Relaxed structures from a DFT study of CoCp(CO)2 adsorbed on aminated monoclinic HfO2(001), with 3.8 bridging NH2 and 3.8 bridging OH per nm²

They can include metastable forms and reference structures, such as a clean host or a free molecule. Learned potentials proposed many of the starting structures, and made any amorphous part.

A slab (C7CoH29Hf32N8O66), relaxed in r2SCAN+rVV10 with the first 40 atoms held:
143
Lattice="10.179 0 0 0 10.3684 0 0 0 33" pbc="T T F"
H 4.284 1.05 5.001
H 9.373 1.047 5
H 4.287 6.232 5
H 9.374 6.232 5.001
H 3.098 2.048 5.49
H 8.188 2.046 5.488
H 3.101 7.231 5.486
H 8.187 7.23 5.488
N 3.767 1.36 5.815
N 8.857 1.359 5.814
N 3.769 6.543 5.813
N 8.856 6.543 5.814
O 4.429 3.962 6.258
O 9.518 3.962 6.258
O 4.428 9.146 6.258
O 9.518 9.146 6.258
H 0.518 0.019 6.366
H 5.608 0.019 6.365
H 0.519 5.203 6.365
H 5.607 5.203 6.369
O 1.145 0.739 6.639
O 6.234 0.739 6.64
O 1.146 5.925 6.638
O 6.234 5.923 6.642
Hf 2.993 4.974 7.156
Hf 8.082 4.974 7.157
Hf 2.992 10.159 7.157
Hf 8.082 10.158 7.157
Hf 5.071 2.413 7.383
Hf 10.161 2.412 7.382
Hf 5.071 7.597 7.383
Hf 10.16 7.596 7.383
O 1.775 3.385 7.637
O 6.864 3.384 7.637
O 1.775 8.568 7.637
O 6.864 8.569 7.637
O 3.574 1.24 8.471
O 8.664 1.239 8.471
O 3.574 6.424 8.47
O 8.663 6.423 8.471
O 4.04 3.898 8.772
O 9.127 3.897 8.776
O 4.038 9.082 8.774
O 9.128 9.081 8.774
O 0.783 1.69 9.328
O 5.871 1.69 9.329
O 0.781 6.875 9.328
O 5.872 6.875 9.329
Hf 2.465 2.776 9.655
Hf 7.552 2.777 9.659
Hf 2.463 7.96 9.655
Hf 7.554 7.961 9.658
Hf 4.697 0.223 10.11
Hf 9.786 0.224 10.11
Hf 4.702 5.405 10.11
Hf 9.786 5.407 10.11
O 1.321 4.302 10.362
O 6.412 4.3 10.374
O 1.318 9.483 10.369
O 6.408 9.484 10.368
O 3.127 1.333 11.048
O 8.216 1.335 11.049
O 3.13 6.516 11.045
O 8.216 6.517 11.049
O 3.628 3.837 11.324
O 8.714 3.842 11.338
O 3.621 9.024 11.331
O 8.713 9.024 11.329
O 0.336 0.868 12.015
O 5.43 0.87 12.013
O 0.34 6.053 12.011
O 5.43 6.051 12.019
Hf 2.056 4.947 12.261
Hf 7.152 4.953 12.279
Hf 2.053 10.133 12.268
Hf 7.147 10.134 12.268
Hf 4.291 2.403 12.718
Hf 9.373 2.403 12.725
Hf 4.283 7.585 12.718
Hf 9.377 7.584 12.721
O 0.901 3.451 13.015
O 5.99 3.462 13.034
O 0.892 8.652 13.035
O 5.976 8.655 13.031
O 2.713 1.275 13.613
O 7.794 1.28 13.616
O 2.701 6.462 13.606
O 7.803 6.467 13.619
O 3.191 3.941 13.882
O 8.286 3.953 13.924
O 3.184 9.124 13.904
O 8.273 9.126 13.896
O 4.946 7.009 14.744
O 10.049 7.006 14.745
O 4.96 1.815 14.758
O 10.055 1.806 14.751
Hf 1.685 2.748 14.962
Hf 6.769 2.761 14.987
Hf 1.678 7.936 14.987
Hf 6.755 7.943 14.979
Hf 3.749 0.208 15.231
Hf 8.838 0.207 15.226
Hf 3.751 5.394 15.216
Hf 8.838 5.422 15.266
O 0.534 4.427 15.645
O 5.609 4.449 15.684
O 0.521 9.63 15.698
O 5.61 9.641 15.698
H 1.151 5.141 15.954
H 6.231 5.182 15.962
H 1.145 10.35 15.982
H 6.234 10.358 15.987
O 2.305 1.216 16.149
O 7.41 1.226 16.146
O 2.312 6.397 16.134
O 7.335 6.394 16.122
N 2.996 3.804 16.524
N 8.066 3.819 16.571
N 2.982 8.997 16.564
N 8.068 8.994 16.551
H 3.675 3.118 16.831
H 8.729 3.116 16.876
H 3.643 8.302 16.891
H 8.732 8.3 16.876
H 2.47 4.089 17.346
H 7.54 4.117 17.385
H 2.453 9.296 17.375
H 7.538 9.287 17.363
O 9.763 6.288 17.702
H 1.309 2.099 18.298
C 0.227 5.655 18.428
C 1.149 2.626 19.229
H 9.13 3.034 19.253
C 2.503 5.813 19.349
O 3.388 6.542 19.271
Co 1.188 4.71 19.467
C 10.09 3.126 19.738
H 3.209 2.822 20.041
C 2.15 3.005 20.149
C 0.144 3.752 21.008
C 1.528 3.694 21.253
H 9.578 4.217 21.632
H 2.045 4.11 22.104

A slab (C7CoH29Hf32N8O66), relaxed in r2SCAN+rVV10 with the first 40 atoms held:
143
Lattice="10.179 0 0 0 10.3684 0 0 0 33" pbc="T T F"
H 4.284 1.05 5.001
H 9.373 1.047 5
H 4.287 6.232 5
H 9.374 6.232 5.001
H 3.098 2.048 5.49
H 8.188 2.046 5.488
H 3.101 7.231 5.486
H 8.187 7.23 5.488
N 3.767 1.36 5.815
N 8.857 1.359 5.814
N 3.769 6.543 5.813
N 8.856 6.543 5.814
O 4.429 3.962 6.258
O 9.518 3.962 6.258
O 4.428 9.146 6.258
O 9.518 9.146 6.258
H 0.518 0.019 6.366
H 5.608 0.019 6.365
H 0.519 5.203 6.365
H 5.607 5.203 6.369
O 1.145 0.739 6.639
O 6.234 0.739 6.64
O 1.146 5.925 6.638
O 6.234 5.923 6.642
Hf 2.993 4.974 7.156
Hf 8.082 4.974 7.157
Hf 2.992 10.159 7.157
Hf 8.082 10.158 7.157
Hf 5.071 2.413 7.383
Hf 10.161 2.412 7.382
Hf 5.071 7.597 7.383
Hf 10.16 7.596 7.383
O 1.775 3.385 7.637
O 6.864 3.384 7.637
O 1.775 8.568 7.637
O 6.864 8.569 7.637
O 3.574 1.24 8.471
O 8.664 1.239 8.471
O 3.574 6.424 8.47
O 8.663 6.423 8.471
O 4.038 3.897 8.774
O 9.128 3.897 8.774
O 4.04 9.082 8.773
O 9.127 9.081 8.776
O 0.782 1.69 9.327
O 5.872 1.69 9.329
O 0.782 6.874 9.328
O 5.871 6.875 9.329
Hf 2.464 2.775 9.656
Hf 7.554 2.776 9.657
Hf 2.465 7.96 9.655
Hf 7.552 7.961 9.659
Hf 4.702 0.221 10.11
Hf 9.786 0.223 10.11
Hf 4.697 5.407 10.11
Hf 9.786 5.407 10.11
O 1.318 4.298 10.369
O 6.409 4.299 10.368
O 1.322 9.487 10.362
O 6.412 9.484 10.374
O 3.13 1.332 11.045
O 8.216 1.333 11.049
O 3.127 6.517 11.047
O 8.216 6.519 11.049
O 3.621 3.84 11.331
O 8.713 3.839 11.329
O 3.628 9.021 11.324
O 8.714 9.025 11.338
O 0.341 0.868 12.011
O 5.43 0.867 12.019
O 0.335 6.051 12.016
O 5.43 6.053 12.013
Hf 2.053 4.948 12.268
Hf 7.147 4.949 12.268
Hf 2.056 10.131 12.261
Hf 7.152 10.137 12.279
Hf 4.283 2.4 12.718
Hf 9.377 2.4 12.721
Hf 4.291 7.586 12.718
Hf 9.373 7.587 12.725
O 0.892 3.468 13.035
O 5.976 3.47 13.031
O 0.901 8.634 13.014
O 5.99 8.646 13.034
O 2.701 1.277 13.606
O 7.803 1.282 13.619
O 2.714 6.458 13.613
O 7.794 6.463 13.616
O 3.184 3.939 13.904
O 8.274 3.941 13.896
O 3.191 9.125 13.882
O 8.286 9.137 13.923
O 4.947 1.824 14.744
O 10.049 1.821 14.746
O 4.961 6.999 14.758
O 10.056 6.99 14.751
Hf 1.678 2.751 14.987
Hf 6.755 2.758 14.979
Hf 1.686 7.931 14.961
Hf 6.769 7.945 14.987
Hf 3.751 0.21 15.216
Hf 3.749 5.391 15.231
Hf 8.838 5.39 15.226
Hf 8.838 0.237 15.266
O 0.534 9.611 15.644
O 0.521 4.445 15.698
O 5.61 4.456 15.698
O 5.609 9.633 15.683
H 1.145 5.165 15.982
H 6.235 5.173 15.987
H 1.151 10.324 15.954
H 6.231 10.366 15.962
O 2.312 1.212 16.135
O 7.335 1.209 16.123
O 2.306 6.399 16.149
O 7.41 6.409 16.146
N 2.997 8.988 16.523
N 2.982 3.812 16.564
N 8.069 3.809 16.552
N 8.066 9.002 16.57
H 3.677 8.301 16.829
H 3.643 3.117 16.891
H 8.732 3.115 16.876
H 8.73 8.3 16.872
H 2.471 9.271 17.346
H 2.454 4.111 17.376
H 7.538 4.103 17.364
H 7.542 9.299 17.386
O 9.761 1.092 17.709
H 1.348 7.262 18.29
C 0.222 0.451 18.431
C 1.168 7.784 19.221
H 9.145 8.167 19.214
O 3.376 1.34 19.287
C 2.493 0.608 19.359
Co 1.181 9.868 19.466
C 10.097 8.268 19.713
H 3.213 8.002 20.064
C 2.151 8.173 20.157
C 0.125 8.893 20.988
C 1.505 8.85 21.255
H 9.544 9.347 21.602
H 2.004 9.268 22.114

A slab (C7CoH29Hf32N8O66), relaxed in r2SCAN+rVV10 with the first 40 atoms held:
143
Lattice="10.179 0 0 0 10.3684 0 0 0 33" pbc="T T F"
H 4.284 1.05 5.001
H 9.373 1.047 5
H 4.287 6.232 5
H 9.374 6.232 5.001
H 3.098 2.048 5.49
H 8.188 2.046 5.488
H 3.101 7.231 5.486
H 8.187 7.23 5.488
N 3.767 1.36 5.815
N 8.857 1.359 5.814
N 3.769 6.543 5.813
N 8.856 6.543 5.814
O 4.429 3.962 6.258
O 9.518 3.962 6.258
O 4.428 9.146 6.258
O 9.518 9.146 6.258
H 0.518 0.019 6.366
H 5.608 0.019 6.365
H 0.519 5.203 6.365
H 5.607 5.203 6.369
O 1.145 0.739 6.639
O 6.234 0.739 6.64
O 1.146 5.925 6.638
O 6.234 5.923 6.642
Hf 2.993 4.974 7.156
Hf 8.082 4.974 7.157
Hf 2.992 10.159 7.157
Hf 8.082 10.158 7.157
Hf 5.071 2.413 7.383
Hf 10.161 2.412 7.382
Hf 5.071 7.597 7.383
Hf 10.16 7.596 7.383
O 1.775 3.385 7.637
O 6.864 3.384 7.637
O 1.775 8.568 7.637
O 6.864 8.569 7.637
O 3.574 1.24 8.471
O 8.664 1.239 8.471
O 3.574 6.424 8.47
O 8.663 6.423 8.471
O 4.038 3.898 8.774
O 9.128 3.897 8.774
O 4.04 9.082 8.773
O 9.127 9.081 8.777
O 0.782 1.69 9.327
O 5.873 1.69 9.329
O 0.782 6.874 9.328
O 5.871 6.875 9.329
Hf 2.464 2.775 9.656
Hf 7.554 2.776 9.657
Hf 2.465 7.96 9.655
Hf 7.552 7.961 9.659
Hf 4.702 0.221 10.11
Hf 9.787 0.223 10.11
Hf 4.697 5.407 10.11
Hf 9.786 5.407 10.111
O 1.318 4.299 10.369
O 6.409 4.299 10.368
O 1.322 9.486 10.362
O 6.413 9.484 10.374
O 3.13 1.332 11.045
O 8.216 1.333 11.049
O 3.127 6.517 11.047
O 8.216 6.519 11.049
O 3.622 3.84 11.331
O 8.713 3.839 11.33
O 3.628 9.021 11.324
O 8.714 9.026 11.339
O 0.341 0.869 12.011
O 5.43 0.867 12.019
O 0.336 6.051 12.016
O 5.43 6.054 12.013
Hf 2.053 4.948 12.268
Hf 7.147 4.95 12.268
Hf 2.057 10.131 12.261
Hf 7.152 10.137 12.28
Hf 4.283 2.4 12.718
Hf 9.377 2.4 12.721
Hf 4.292 7.587 12.718
Hf 9.373 7.587 12.725
O 0.892 3.468 13.036
O 5.977 3.47 13.031
O 0.901 8.635 13.015
O 5.991 8.646 13.035
O 2.701 1.277 13.606
O 7.803 1.282 13.619
O 2.714 6.459 13.613
O 7.794 6.463 13.616
O 3.185 3.94 13.904
O 8.274 3.942 13.897
O 3.191 9.125 13.882
O 8.286 9.137 13.925
O 4.947 1.824 14.744
O 10.049 1.821 14.746
O 4.961 6.999 14.758
O 10.056 6.99 14.751
Hf 1.678 2.751 14.987
Hf 6.756 2.758 14.979
Hf 1.686 7.931 14.961
Hf 6.769 7.945 14.988
Hf 3.751 0.21 15.215
Hf 3.75 5.391 15.231
Hf 8.838 5.39 15.226
Hf 8.839 0.236 15.267
O 0.534 9.611 15.646
O 0.521 4.445 15.698
O 5.61 4.456 15.698
O 5.61 9.633 15.684
H 1.146 5.166 15.982
H 6.235 5.174 15.987
H 1.152 10.324 15.955
H 6.232 10.367 15.962
O 2.313 1.212 16.135
O 7.336 1.21 16.123
O 2.306 6.399 16.148
O 7.41 6.41 16.147
N 2.997 8.988 16.523
N 2.982 3.813 16.564
N 8.069 3.809 16.552
N 8.066 9.003 16.574
H 3.677 8.3 16.828
H 3.643 3.118 16.892
H 8.733 3.116 16.877
H 8.728 8.301 16.882
H 2.472 9.272 17.346
H 2.454 4.113 17.375
H 7.538 4.103 17.364
H 7.539 9.304 17.386
O 9.767 1.102 17.706
H 1.243 7.296 18.279
C 0.237 0.472 18.43
C 1.126 7.819 19.218
C 2.515 0.643 19.345
O 3.395 1.376 19.263
H 9.116 8.263 19.33
Co 1.205 9.902 19.467
C 10.095 8.336 19.778
H 3.218 7.974 19.949
C 2.169 8.174 20.099
C 0.208 8.948 21.042
C 1.601 8.868 21.23
H 9.675 9.419 21.699
H 2.157 9.271 22.061

A slab (C7CoH29Hf32N8O66), relaxed in r2SCAN+rVV10 with the first 40 atoms held:
143
Lattice="10.179 0 0 0 10.3684 0 0 0 33" pbc="T T F"
H 4.284 1.05 5.001
H 9.373 1.047 5
H 4.287 6.232 5
H 9.374 6.232 5.001
H 3.098 2.048 5.49
H 8.188 2.046 5.488
H 3.101 7.231 5.486
H 8.187 7.23 5.488
N 3.767 1.36 5.815
N 8.857 1.359 5.814
N 3.769 6.543 5.813
N 8.856 6.543 5.814
O 4.429 3.962 6.258
O 9.518 3.962 6.258
O 4.428 9.146 6.258
O 9.518 9.146 6.258
H 0.518 0.019 6.366
H 5.608 0.019 6.365
H 0.519 5.203 6.365
H 5.607 5.203 6.369
O 1.145 0.739 6.639
O 6.234 0.739 6.64
O 1.146 5.925 6.638
O 6.234 5.923 6.642
Hf 2.993 4.974 7.156
Hf 8.082 4.974 7.157
Hf 2.992 10.159 7.157
Hf 8.082 10.158 7.157
Hf 5.071 2.413 7.383
Hf 10.161 2.412 7.382
Hf 5.071 7.597 7.383
Hf 10.16 7.596 7.383
O 1.775 3.385 7.637
O 6.864 3.384 7.637
O 1.775 8.568 7.637
O 6.864 8.569 7.637
O 3.574 1.24 8.471
O 8.664 1.239 8.471
O 3.574 6.424 8.47
O 8.663 6.423 8.471
O 4.038 3.897 8.773
O 9.129 3.897 8.772
O 4.037 9.082 8.777
O 9.128 9.081 8.775
O 0.783 1.69 9.329
O 5.871 1.689 9.328
O 0.781 6.875 9.328
O 5.871 6.875 9.328
Hf 2.465 2.777 9.657
Hf 7.554 2.775 9.654
Hf 2.462 7.961 9.658
Hf 7.553 7.96 9.657
Hf 4.697 0.224 10.111
Hf 9.791 0.221 10.112
Hf 4.696 5.408 10.109
Hf 9.786 5.407 10.109
O 1.321 4.303 10.365
O 6.407 4.299 10.366
O 1.322 9.482 10.375
O 6.409 9.483 10.368
O 3.127 1.332 11.05
O 8.219 1.332 11.045
O 3.125 6.519 11.048
O 8.217 6.517 11.047
O 3.623 3.839 11.328
O 8.711 3.839 11.321
O 3.625 9.025 11.34
O 8.716 9.022 11.333
O 0.34 0.864 12.018
O 5.431 0.869 12.012
O 0.338 6.053 12.015
O 5.425 6.055 12.014
Hf 2.057 4.95 12.265
Hf 7.144 4.951 12.262
Hf 2.062 10.135 12.281
Hf 7.143 10.128 12.268
Hf 4.286 2.398 12.721
Hf 9.369 2.399 12.711
Hf 4.285 7.588 12.727
Hf 9.382 7.588 12.723
O 0.89 3.461 13.018
O 5.977 3.471 13.032
O 0.901 8.648 13.039
O 5.987 8.64 13.029
O 2.711 1.279 13.62
O 7.791 1.275 13.606
O 2.708 6.463 13.615
O 7.8 6.463 13.613
O 3.184 3.941 13.892
O 8.275 3.944 13.882
O 3.197 9.136 13.928
O 8.277 9.122 13.902
O 4.956 1.821 14.747
O 10.03 1.824 14.744
O 4.969 6.984 14.752
O 10.053 7.004 14.758
Hf 6.77 2.749 14.971
Hf 1.663 2.753 14.965
Hf 1.682 7.948 14.995
Hf 6.77 7.932 14.983
Hf 8.835 0.209 15.227
Hf 3.751 5.39 15.221
Hf 8.84 5.396 15.217
Hf 3.748 0.231 15.275
O 5.611 4.436 15.71
O 0.528 4.46 15.673
O 0.514 9.635 15.689
O 5.615 9.61 15.665
H 1.151 5.18 15.962
H 6.239 5.153 15.993
H 6.225 10.326 15.982
H 1.134 10.363 15.976
O 2.252 1.22 16.128
O 7.39 1.213 16.132
O 2.326 6.405 16.144
O 7.403 6.394 16.152
N 2.966 3.81 16.545
N 8.112 3.795 16.515
N 2.963 9.005 16.578
N 8.067 8.998 16.559
H 8.803 3.099 16.773
H 3.611 3.098 16.863
H 3.632 8.319 16.907
H 8.742 8.315 16.882
H 2.394 4.07 17.34
H 7.576 3.983 17.356
H 2.446 9.322 17.39
H 7.552 9.308 17.375
O 4.725 1.104 17.748
C 5.299 1.863 18.406
H 6.716 5.645 18.477
H 4.168 4.806 18.576
O 8.562 1.435 19.195
C 7.591 2.045 19.273
C 4.918 4.64 19.335
C 6.262 5.07 19.274
Co 6.149 2.971 19.388
C 6.909 4.565 20.441
C 4.717 3.92 20.568
H 7.955 4.684 20.679
H 3.791 3.464 20.884
C 5.942 3.886 21.258
H 6.135 3.405 22.203

A slab (C7CoH29Hf32N8O66), relaxed in r2SCAN+rVV10 with the first 40 atoms held:
143
Lattice="10.179 0 0 0 10.3684 0 0 0 33" pbc="T T F"
H 4.284 1.05 5.001
H 9.373 1.047 5
H 4.287 6.232 5
H 9.374 6.232 5.001
H 3.098 2.048 5.49
H 8.188 2.046 5.488
H 3.101 7.231 5.486
H 8.187 7.23 5.488
N 3.767 1.36 5.815
N 8.857 1.359 5.814
N 3.769 6.543 5.813
N 8.856 6.543 5.814
O 4.429 3.962 6.258
O 9.518 3.962 6.258
O 4.428 9.146 6.258
O 9.518 9.146 6.258
H 0.518 0.019 6.366
H 5.608 0.019 6.365
H 0.519 5.203 6.365
H 5.607 5.203 6.369
O 1.145 0.739 6.639
O 6.234 0.739 6.64
O 1.146 5.925 6.638
O 6.234 5.923 6.642
Hf 2.993 4.974 7.156
Hf 8.082 4.974 7.157
Hf 2.992 10.159 7.157
Hf 8.082 10.158 7.157
Hf 5.071 2.413 7.383
Hf 10.161 2.412 7.382
Hf 5.071 7.597 7.383
Hf 10.16 7.596 7.383
O 1.775 3.385 7.637
O 6.864 3.384 7.637
O 1.775 8.568 7.637
O 6.864 8.569 7.637
O 3.574 1.24 8.471
O 8.664 1.239 8.471
O 3.574 6.424 8.47
O 8.663 6.423 8.471
O 4.04 3.898 8.772
O 9.128 3.897 8.774
O 4.041 9.081 8.775
O 9.125 9.08 8.778
O 0.78 1.692 9.326
O 5.874 1.688 9.329
O 0.781 6.877 9.328
O 5.87 6.875 9.326
Hf 2.462 2.778 9.652
Hf 7.555 2.776 9.659
Hf 2.465 7.959 9.656
Hf 7.549 7.963 9.66
Hf 4.706 0.219 10.113
Hf 9.786 0.224 10.108
Hf 4.696 5.408 10.107
Hf 9.785 5.409 10.11
O 1.32 4.308 10.36
O 6.41 4.302 10.363
O 1.323 9.487 10.359
O 6.412 9.479 10.386
O 3.132 1.333 11.043
O 3.13 6.519 11.047
O 8.213 6.524 11.049
O 8.215 1.333 11.055
O 3.617 3.844 11.322
O 8.712 3.841 11.33
O 3.631 9.021 11.333
O 8.713 9.033 11.346
O 0.343 0.864 12
O 5.431 0.864 12.021
O 0.331 6.055 12.017
O 5.435 6.056 12.009
Hf 2.051 4.952 12.265
Hf 7.15 4.951 12.26
Hf 2.054 10.124 12.262
Hf 7.155 10.137 12.298
Hf 4.262 2.394 12.699
Hf 9.383 2.389 12.721
Hf 4.298 7.584 12.725
Hf 9.374 7.602 12.723
O 0.897 3.459 13.009
O 5.965 3.468 13.011
O 0.908 8.629 13.012
O 5.999 8.644 13.052
O 2.695 1.266 13.6
O 7.793 1.29 13.634
O 2.722 6.454 13.612
O 7.808 6.464 13.616
O 3.185 3.933 13.899
O 8.257 3.947 13.899
O 3.192 9.11 13.897
O 8.295 9.153 13.956
O 4.938 1.817 14.712
O 10.058 1.81 14.704
O 10.054 6.989 14.735
O 4.982 6.976 14.763
Hf 6.722 2.736 14.927
Hf 1.674 2.746 14.978
Hf 1.687 7.934 14.971
Hf 6.783 7.947 15.005
Hf 3.742 0.203 15.219
Hf 3.746 5.389 15.232
Hf 8.866 5.405 15.194
Hf 8.833 0.271 15.342
O 0.535 4.467 15.622
O 0.526 9.592 15.63
O 5.615 4.44 15.729
O 5.598 9.627 15.686
H 1.15 5.169 15.961
H 6.26 5.167 15.957
H 1.105 10.284 16.023
H 6.209 10.362 15.979
O 2.342 1.236 16.135
O 7.273 1.245 16.129
O 2.314 6.403 16.142
O 7.443 6.376 16.148
O 8.083 3.76 16.434
N 2.977 3.823 16.567
N 2.969 9 16.554
N 8.029 8.997 16.594
H 3.588 3.081 16.887
H 3.635 8.312 16.883
H 8.724 8.336 16.922
O 9.734 1.025 17.449
H 2.387 4.073 17.354
H 2.445 9.309 17.365
H 7.521 9.31 17.415
C 8.079 3.71 17.748
H 6.05 3.973 17.722
C 9.765 2.062 18.017
N 6.867 3.787 18.296
H 1.198 5.782 18.301
Co 9.6 3.545 18.765
C 0.661 5.227 19.059
H 8.85 6.238 19.117
H 6.782 3.696 19.292
C 9.513 5.478 19.506
H 2.097 3.63 19.678
C 1.138 4.11 19.798
C 9.194 4.561 20.563
C 0.128 3.71 20.731
H 8.279 4.541 21.135
H 0.204 2.888 21.426

A slab (C7CoH29Hf32N8O66), relaxed in r2SCAN+rVV10 with the first 40 atoms held:
143
Lattice="10.179 0 0 0 10.3684 0 0 0 33" pbc="T T F"
H 4.284 1.05 5.001
H 9.373 1.047 5
H 4.287 6.232 5
H 9.374 6.232 5.001
H 3.098 2.048 5.49
H 8.188 2.046 5.488
H 3.101 7.231 5.486
H 8.187 7.23 5.488
N 3.767 1.36 5.815
N 8.857 1.359 5.814
N 3.769 6.543 5.813
N 8.856 6.543 5.814
O 4.429 3.962 6.258
O 9.518 3.962 6.258
O 4.428 9.146 6.258
O 9.518 9.146 6.258
H 0.518 0.019 6.366
H 5.608 0.019 6.365
H 0.519 5.203 6.365
H 5.607 5.203 6.369
O 1.145 0.739 6.639
O 6.234 0.739 6.64
O 1.146 5.925 6.638
O 6.234 5.923 6.642
Hf 2.993 4.974 7.156
Hf 8.082 4.974 7.157
Hf 2.992 10.159 7.157
Hf 8.082 10.158 7.157
Hf 5.071 2.413 7.383
Hf 10.161 2.412 7.382
Hf 5.071 7.597 7.383
Hf 10.16 7.596 7.383
O 1.775 3.385 7.637
O 6.864 3.384 7.637
O 1.775 8.568 7.637
O 6.864 8.569 7.637
O 3.574 1.24 8.471
O 8.664 1.239 8.471
O 3.574 6.424 8.47
O 8.663 6.423 8.471
O 4.037 3.897 8.776
O 9.13 3.897 8.772
O 4.038 9.082 8.774
O 9.127 9.081 8.774
O 0.782 1.69 9.328
O 5.872 1.69 9.329
O 0.783 6.873 9.328
O 5.87 6.876 9.329
Hf 2.462 2.777 9.659
Hf 7.554 2.776 9.655
Hf 2.464 7.96 9.657
Hf 7.553 7.959 9.656
Hf 4.697 0.223 10.11
Hf 9.786 0.222 10.11
Hf 4.697 5.407 10.11
Hf 9.791 5.405 10.11
O 1.322 4.299 10.374
O 6.411 4.303 10.361
O 1.319 9.483 10.368
O 6.408 9.483 10.369
O 3.126 1.334 11.049
O 8.216 1.332 11.048
O 3.126 6.516 11.049
O 8.219 6.516 11.045
O 3.625 3.841 11.338
O 8.717 3.836 11.324
O 3.623 9.023 11.329
O 8.711 9.024 11.331
O 0.341 0.869 12.012
O 5.424 0.866 12.016
O 0.34 6.051 12.019
O 5.429 6.051 12.012
Hf 7.145 4.947 12.261
Hf 2.062 4.952 12.279
Hf 2.057 10.133 12.268
Hf 7.142 10.132 12.268
Hf 4.283 2.402 12.725
Hf 9.38 2.402 12.717
Hf 4.287 7.584 12.721
Hf 9.372 7.584 12.718
O 5.99 3.449 13.013
O 0.9 3.461 13.034
O 0.886 8.654 13.031
O 5.981 8.651 13.035
O 2.704 1.278 13.616
O 7.803 1.274 13.613
O 2.713 6.466 13.618
O 7.79 6.461 13.607
O 8.28 3.94 13.882
O 3.196 3.952 13.922
O 3.183 9.125 13.896
O 8.273 9.123 13.904
O 4.958 7.006 14.746
O 10.036 7.008 14.744
O 4.965 1.805 14.751
O 10.05 1.814 14.757
Hf 6.775 2.746 14.961
Hf 1.679 2.76 14.986
Hf 1.665 7.942 14.979
Hf 6.767 7.934 14.987
Hf 3.748 0.205 15.226
Hf 8.839 0.206 15.231
Hf 8.839 5.393 15.216
Hf 3.748 5.421 15.265
O 5.623 4.427 15.642
O 0.519 4.447 15.684
O 0.52 9.639 15.699
O 5.61 9.629 15.697
H 6.24 5.14 15.954
H 1.141 5.18 15.962
H 6.235 10.349 15.981
H 1.145 10.357 15.987
O 2.32 1.224 16.146
O 7.394 1.214 16.148
O 2.245 6.393 16.122
O 7.401 6.396 16.136
N 8.085 3.802 16.523
N 2.976 3.817 16.569
N 2.979 8.992 16.551
N 8.071 8.996 16.564
H 8.764 3.116 16.829
H 3.641 3.115 16.869
H 3.643 8.299 16.875
H 8.732 8.301 16.891
H 7.557 4.083 17.346
H 2.453 4.114 17.385
H 2.449 9.286 17.364
H 7.542 9.294 17.376
O 4.669 6.269 17.713
H 6.387 2.056 18.25
C 5.299 5.616 18.432
C 6.213 2.567 19.188
H 4.014 2.97 19.196
O 8.448 6.484 19.32
C 7.563 5.753 19.378
Co 6.246 4.648 19.463
C 4.969 3.056 19.692
H 8.263 2.753 20.026
C 7.204 2.933 20.125
C 5.187 3.66 20.975
C 6.568 3.601 21.235
H 4.433 4.113 21.599
H 7.074 4.003 22.098
